Computed values

crystal; symmetry; case; method; remark; result
CuO; -; Bi substituting for Cu in a sheet, 5.56% Bi; DFT-PBEsol; -; density of states within about 0.4 eV of the Fermi energy 0.410 states/eV per atom
O4 W1 Zn1; -; thin (001)-oriented layer, about 7 Å thick; DFT-PBEsol; -; "unit-cell edge length a 4.671 Å; lattice constant b 5.717 Å; average distance from each atom to its closest neighbor 1.851 Å; separation of the outermost nuclei along the surface normal 6.784 Å"
CuPt-ordered Ga₂AsSb; No. 160; (112̄0) slab, 8.5 Å film; DFT-PBE; -; surface formation energy 0.44 J/m^2
Bi1 Sb1 Se1 Te2; -; neutral Vac_Te (next to 2 Bi and 1 Sb) in a sheet, 20-atom cell; DFT-PBE; doubtful; ionization potential (IP) 4.71 eV
B31 NiSi; -; (1 0 0) slab, 7.7 Å film; DFT-PBE; -; "average distance from each atom to its closest neighbor 2.284 Å; slab thickness between the outermost nuclei 6.742 Å; min. internuclear distance 2.249 Å"
Bi2 S3 Sb1 Sc1 Te3; No. 8; -; PET-OMat-S+D3(BJ) (machine-learned potential); -; "arithmetic mean of the Voigt and Reuss shear moduli 18.31 GPa; VRH Young's modulus 45.21 GPa; frequency of the highest optical mode at Γ in the computed cell 257.0 cm⁻¹; ΔH_mix relative to Bi₂Sb₂S₃Te₃ (Cm) and Bi₂Sc₂S₃Te₃ (Cm) -18.38 meV/atom"
Ga2AlAsSb2; Cm; neutral As vacancy (site 2 of 2), 36-atom cell, from the pure elements; revTPSS; doubtful: it includes the strain energy of another functional's geometry; E_form 3.03 eV
Cd1 Mn1 S2; No. 31; (1 0 0) slab, 6.1 Å film; DFT-PBE; -; "average distance from each atom to its closest neighbor 2.397 Å; slab thickness between the outermost nuclei 4.429 Å; min. internuclear distance 2.329 Å"
Al3PAsSb; P3m1; (11-20) surface, 4.1 Å film; DFT-PBE; -; electron affinity (EA) 3.69 eV
As2 Hf12 S19 Se3; No. 1; close pair; r²SCAN+rVV10; doubtful: it includes the strain energy of another functional's geometry; pairwise interaction energy ΔE_int (positive = repulsive) -1.127 eV
Ag1 Co1 V1; No. 44; -; DFT (LDA); doubtful; "density of states within about 0.2 eV of the Fermi energy 1.040 states/eV per atom; average vF 1.784 10⁵ m/s"
F1 Rb1; No. 225; (0 0 1) slab, 16.4 Å film; HSE06@PBE; -; electron affinity (EA) 0.62 eV
Ga1 In1 S2; No. 156; -; PET-MAD-S 1.6+D3(BJ) (machine-learned potential); -; "arithmetic mean of the Voigt and Reuss shear moduli 20.19 GPa; VRH Young's modulus 51.05 GPa; elastic stiffness c11 95.53 GPa; elastic stiffness c12 32.64 GPa; elastic stiffness c13 13.04 GPa; elastic stiffness c33 45.35 GPa"
orthorhombic ZnSiN₂; No. 33; (0 1 0) slab, 15.6 Å film; DFT (LDA); -; ionization potential (IP) 6.26 eV
In1 N2 O1 P1; No. 8; -; SevenNet-l3i5 (machine-learned potential); -; θD from elastic constants 399.5 K
ThCl4; I41/amd; neutral Th vacancy, 30-atom cell, Cl-rich; MACE-MPA-0 (machine-learned potential); doubtful: the cell, or its vacuum, may be too small for this result; E_form 0.45 eV
Pd1 Se2; No. 205; I_Se, 1 in 16; WC; -; density of states within about 0.4 eV of the Fermi energy 0.581 states/eV per atom
Ag; No. 225; (0 0 1) slab, 14.2 Å film; rev-vdW-DF2; -; density of states within about 0.2 eV of the Fermi energy 0.239 states/eV per atom
Na1 Sn2; No. 69; (1 0 0) slab, 9.3 Å film; DFT-PBE; doubtful: it includes the strain energy of another functional's geometry; surface formation energy 0.22 J/m^2
C2 Nb1 Ta1; No. 123; (1 1 0) slab, 8.9 Å film; WC; -; work function φ 3.55 eV
chalcopyrite AgGaSe₂; -; (1 1 0) slab, 8.4 Å film; DFT (r2SCAN); -; ionization potential (IP) 5.90 eV
Ge1 Se1 Sn1 Te1; No. 6; two-dimensional structure, 1 layer; rev-vdW-DF2; -; cleavage energy Ecl 0.54 J/m^2
PtCu5; Cmmm; neutral Cu vacancy (site 2 of 3), 36-atom cell; DFT (r2SCAN); -; "mean outward NN displacement Δr around the defect -0.022 Å; maximum host-atom displacement Δr_max 0.048 Å"
Ca3 Si8 Sr1; No. 21; -; DFT-PBEsol; -; formation energy -0.41 eV/atom